Calculated properties

a-InGaZnO<sub>4</sub>, O atom (bonded to 2 Ga and 1 Zn; 3.92 Å from the defect) at an O vacancy (charge 0; the missing O was bonded to 1 Ga and 3 Zn; nearest metals Zn at 1.7 Å, Zn at 1.8 Å, Ga at 1.8 Å, Zn at 2.6 Å and In at 3.4 Å)
functional: r2SCAN meta-GGA
remark: not checked against measurements; a learned potential made the glass; with the core hole its sign may differ
O 1s binding energy shift without final-state effects, relative to the O average in the defect-free film: 0.08 eV
O 1s binding energy shift in the initial-state approximation, relative to the same atom without the defect: -0.02 eV